Calculated properties

The (Y_Hf + Vac_O) complex in hafnium zirconium oxide (HfZrO₄) (Pc) (polar orthorhombic phase, Hf and Zr in alternate (001) planes, charge 0, spin 1/2, on the O site with 2 Hf and 1 Zr at a mean 2.11 Å, about C1 symmetry, nucleus: Zr with 7 O at 2.04 to 2.28 Å, 3.54 Å from the atom with the most spin) was studied in PBEsol on HSE06 geometries (remark: the isotropic part lacks core polarization), where its ⁹¹Zr dipolar hyperfine term T (A∥ = a_iso + 2T) equals -0.62 MHz.
a lone Cu atom on free-standing graphene with a divacancy edge-decorated by one H per rim atom (4 rim atoms) (TS for passing through the sheet) was studied in r²SCAN+rVV10, where its closest Cu–H distance equals 1.92 Å.